First-principles data

| compound | space group | case | theory | remark | result |
|---|---|---|---|---|---|
| monoclinic In₅BAs₆ | Pm | +2% (001) biaxial strain | PET-OMAD-S (machine-learned potential) | - | strain energy E_s 6.857 meV/atom; average in-plane stress (tensile positive) 2.138 GPa |
| trigonal Pt₃TeS₃Se₂ | P3m1 | - | rev-vdW-DF2 | - | volume per atom 19.7 A^3/atom |
| rhombohedral NiAgCu₅ | R3m | - | PBEsol | - | DOS within ~0.2 eV of E_F 0.442 states/eV per atom |
| Sn3Hg3Se2Te4 | Cm | - | PBEsol | - | DOS within ~0.4 eV of E_F 0.392 states/eV per atom |
| V3WC4 | P4/mmm | - | r²SCAN | - | compression modulus 334 GPa |
| orthorhombic Fe₅PdNi₆ | Immm | - | TM | - | magnetization M 1.50 μ_B/atom |
| trigonal CdSbAs | P3m1 | - | RPA@r2SCAN | doubtful: it includes the strain energy of another functional's geometry | ΔE_f 0.08 eV/atom |
| tetragonal WPt₄ | I4/m | +2.4% equibiaxial strain in (110), other strain components zero | PBEsol | - | DOS within ~0.2 eV of E_F 0.909 states/eV per atom; strain energy E_s 34.67 meV/atom; average in-plane stress (tensile positive) 14.41 GPa |